Calculated properties

compound & system & method & remark & transition level above valence band of 4H-SiC (+2/+1) [eV] \\
\hline
Si dangling bond (backed by three C) with P in place of the Si near the interface of SiO2 on the polar faces of 4H-SiC (model 3) & 0.7 Å into the 4H-SiC from interface 1, the Si face, (0001), of 4H-SiC against SiO2 & HSE06 & one site in one model; one charge is only metastable; this method missed its lab check & -0.12 \\